First-principles data

crystal & symmetry & case & method & remark & result \\
\hline
Ag₂BrCl₃ & Pm & freestanding sheet, 3L & HSE06+D3(BJ) & - & calculated energy gap 0.00 eV \\
Ag₆Al & C2/m & - & DFT (r2SCAN) & - & unit cell dimension a 9.114 Å; b lattice parameter 4.101 Å; c-axis length 6.409 Å \\
SrO₃ & Aea2 & - & HSE12 & - & calculated lowest direct band-gap energy E_dir 5.152 eV; direction-averaged hole mass mh (harmonic mean) 2.038 m_e \\
ScInGaN₃ & Cc & V_In⁰ center, 36-site supercell & DFT (r2SCAN) & - & calculated width of the largest electronic gap close to EF 1.143 eV; calculated energy separation between the highest filled and lowest empty states 0.608 eV \\
Pd₅Au₄Ag₂(010) & P1̄ & 14.5 Å thick & N12 & - & near-Fermi-level density of states (DOS, window half-width ≈ 0.2 eV) 0.543 states/eV per atom \\
Mg₂Cd₂S₃Se & Amm2 & - & DFT-PBEsol & - & ΘD (elastic) 243.8 K \\
TaPt14Cu & P4/mmm & - & DFT-PBEsol & - & near-Fermi-level density of states (DOS, window half-width ≈ 0.4 eV) 1.073 states/eV per atom; G_VRH 89.90 GPa; E_VRH 243.6 GPa; elastic stiffness c11 447.6 GPa; elastic stiffness c12 169.7 GPa; elastic stiffness c13 225.2 GPa \\
AgFeI4 & I-4 & Se substituting for I, 12.5% Se & r²SCANh & not the ground state; doubtful & calculated width of the largest electronic gap close to EF 0.432 eV; calculated energy separation between the highest filled and lowest empty states 0.000 eV \\